With r2SCAN on r2SCAN+rVV10 geometries, we obtain for an O atom (in C5H10O2; bonded to H and C; accepting an H bond from O) of reacted tBuCOOH (turned into C6H13O2 (with CH3 from the slab, on Si)) on low-cristobalite SiO₂ (101) facet carrying trimethylsilyloxy groups at 2.4/nm² and OH at 2.4/nm² (θ = 0.61 nm⁻²) (remark: one of several forms of this termination; other products may be lower) an atoms-in-molecules (AIM) charge on O in the ground state of -1.20 e, a final-state Bader charge of O, including the core-hole charge of -0.77 e and a Bader electrons gained by the adsorbate upon core-hole creation (overestimates the charge transfer) of 0.29.